Simulation summary

1. amorphous In-Ga-Zn oxide (In:Ga:Zn = 5:1:6), O atom (neighbours Zn at 1.96 Å (which has 5 O), Zn at 2.05 Å (4 O), In at 2.16 Å (6 O), In at 2.24 Å (5 O)), defect-free, quenched sample 1, 1 eV broadening, energy scale calibrated to ZnO's measured peak: r2SCAN with a full core hole (remark: not checked against measurements; a learned potential made the glass) peak cross-section of the O K-edge absorption (1st of 3 peaks) 0.93 Mb, peak cross-section of the O K-edge absorption (2nd of 3 peaks) 0.96 Mb, peak cross-section of the O K-edge absorption (3rd of 3 peaks) 0.40 Mb
2. dissociation of adsorbed SiCl<sub>3</sub>CH<sub>3</sub> into SiCl<sub>2</sub>CH<sub>3</sub>* and Cl* on Si-terminated TaSi<sub>2</sub>(10-12): RPBE//rev-vdW-DF2 (remark: not checked against measurements) reaction energy (each species adsorbed separately) -0.28 eV
3. hydroxylated α-Al<sub>2</sub>O<sub>3</sub>(0001) termination with 15.3 μ-OH/nm², Hf atom (in Cl2Hf; bonded to 2 Cl, and to 4 O of the surface) of the adsorbed product of the step O-H* + O-HfCl3* → (O)2HfCl2* + HCl (earlier: HfCl4 binds at O-H and loses Cl as HCl), coverage 0.73 per nm²: r2SCAN ΔSCF on r2SCAN+rVV10 geometries (remark: not checked against measurements; the product may have lower forms; less sure for a transition metal in a compound) core-level Hf 4f7/2 binding-energy shift (relative to Hf bonded to 4 Cl in gaseous HfCl4) -3.72 eV, initial-state part of the Hf 4f7/2 shift (relative to Hf bonded to 4 Cl in gaseous HfCl4) -2.90 eV, final-state (screening) part of the Hf 4f7/2 shift (relative to Hf bonded to 4 Cl in gaseous HfCl4) -0.82 eV
4. Y + Sb system (two neutral atoms in free space), lowest electronic state found, head-on collision, by centre-of-mass energy: scalar-relativistic ωB97M-V (remark: not checked against measurements) distance of closest approach (at 1000 eV) 0.699 Å, distance of closest approach (at 3000 eV) 0.4929 Å
5. amorphous InZnO_x (In/Zn = 1/1), O atom (bonded to 3 In at 2.09 to 2.12 Å), defect-free, quenched sample 2: HSE06 on r2SCAN geometries (remark: such values missed their lab check; a learned potential made the glass) quadrupole coupling C_Q of ¹⁷O 4.62 MHz
6. amorphous In-Ga-Zn oxide (In:Ga:Zn = 1:3:6), Zn atom (neighbours O at 1.92, 1.95 and 2.00 Å; nearest metal Zn at 2.93 Å; 1.85 Å from the defect) at an O vacancy (charge +1; the missing O was bonded to 1 Ga and 3 Zn; nearest metals Ga at 1.8 Å, Zn at 1.9 Å, Zn at 2.1 Å, Zn at 2.6 Å and Zn at 3.3 Å): LAK on r2SCAN geometries (remark: not checked against measurements; a learned potential made the glass; the isotropic part lacks core polarization; this form is never the stable one in HSE06) isotropic ⁶⁷Zn hyperfine coupling 126 MHz, principal ⁶⁷Zn hyperfine value (smallest in size) 117 MHz, principal ⁶⁷Zn hyperfine value (middle in size) 120 MHz, principal ⁶⁷Zn hyperfine value (largest in size) 143 MHz
7. amorphous InGaZnO_x (In/Ga/Zn molar ratio 4/1/1), Ga atom (bonded to 5 O; 3.42 Å from the defect) at an O vacancy (charge +2; the missing O was bonded to 2 In and 2 Ga; nearest metals Ga at 2.2 Å, In at 2.3 Å, In at 2.5 Å, Ga at 2.8 Å and Zn at 3.3 Å): LAK on r2SCAN geometries (remark: such values missed their lab check; a learned potential made the glass; includes a lasting rearrangement of the glass; the sign means little, as η is near 1) quadrupole coupling C_Q of ⁷¹Ga 17.1 MHz
8. Sn<sub>4</sub>Pd (No. 68), r2SCAN structure, axes c < a < b: PBEsol + Boltzmann transport with a constant mean free path (remark: the same calculation in r2SCAN missed its lab check; the mean Hall coefficient's sign depends on the scattering that is assumed) ordinary weak-field Hall coefficient at 295 K (negative if electron-like) (field along a) -2.58 ×10⁻¹⁰ m³/C, ordinary weak-field Hall coefficient at 295 K (negative if electron-like) (field along b) 1.43 ×10⁻¹⁰ m³/C, ordinary weak-field Hall coefficient at 295 K (negative if electron-like) (field along c) -1.49 ×10⁻¹⁰ m³/C, ordinary weak-field Hall coefficient at 295 K (negative if electron-like) (averaged over directions) -0.881 ×10⁻¹⁰ m³/C
9. electron-impact fragmentation of FeF<sub>2</sub>(CO)<sub>3</sub> gas into the anion FeF<sub>2</sub>(CO)<sub>2</sub>⁻ and the cation CO⁺: r2SCAN-D4//ωB97X-D3(BJ) (remark: not checked against measurements; a ground state's spin is unsure) thermochemical threshold energy at 0 K 11.53 eV
10. thermal ALD Rh on Rh(111), pulse sequence [RhCl(PF3)2]2 → Al(CH3)3, doses: 10 Pa for 2 s then 100 Pa for 10 s, with 5 s purges: a mean-field microkinetic model on RPBE//rev-vdW-DF2 (worse than guessing on published processes) (remark: this model missed its lab check; no growth of Rh, with solid C favoured; that may be false, as this functional puts deposition too far uphill) net Rh growth per cycle (100 °C) 0.00 atoms/nm², net Rh growth per cycle (200 °C) 0.00 atoms/nm², net Rh growth per cycle (300 °C) 0.00 atoms/nm², net Rh growth per cycle (400 °C) 0.00 atoms/nm²
11. the first transition state in the aqueous cleavage of the Si-O bond of Si(OH)2-O in the ring Si(OH)2O(Si(OH)2O)2 (a cluster model of strained SiO2) by HF, 3 further explicit waters, etchant at 1 mol/L, associative path; at this point: Si-F forms and H transfer: ωB97M-V/SMD//B3LYP-D4 Si-O Wiberg bond order (bond to the leaving group) 0.68, intrinsic atomic orbital charge on the central Si 1.91 e, intrinsic atomic orbital charge on the leaving O -1.02 e, Si-F Wiberg bond order (forming bond) 0.24
12. Cu-for-Ta substitution in amorphous Ta<sub>50</sub>Si<sub>20</sub>N<sub>30</sub>, mean over sites: r2SCAN meta-GGA (remark: a learned potential made the glass) Bader charge of Cu 0.06 e, Bader volume of Cu 13.0 Å³, magnetic moment of Cu 0.0 μB, distance from Cu to its nearest atom 2.03 Å